{"compound": "intermetallic LuAg4", "space_group": "I4/m, tetragonal", "system": "DFT-r2SCAN optimised crystal structure", "method": "HSE06", "areal ballistic conductance for transport normal to the (001) plane [×10¹⁵ S/m²]": 0.473, "areal ballistic conductance for transport normal to the (100) plane [×10¹⁵ S/m²]": 0.441, "areal ballistic conductance for transport normal to the (110) plane [×10¹⁵ S/m²]": 0.462, "areal ballistic conductance for transport normal to the (101) plane [×10¹⁵ S/m²]": 0.497, "areal ballistic conductance for transport normal to the (111) plane [×10¹⁵ S/m²]": 0.507}
{"compound": "tetragonal YC2", "space_group": "I4/mmm", "system": "r2SCAN structure", "method": "PBEsol", "areal ballistic conductance for transport normal to the (001) plane [×10¹⁵ S/m²]": 0.823, "areal ballistic conductance for transport normal to the (100) plane [×10¹⁵ S/m²]": 0.682, "areal ballistic conductance for transport normal to the (110) plane [×10¹⁵ S/m²]": 0.632, "areal ballistic conductance for transport normal to the (101) plane [×10¹⁵ S/m²]": 0.727, "areal ballistic conductance for transport normal to the (111) plane [×10¹⁵ S/m²]": 0.669}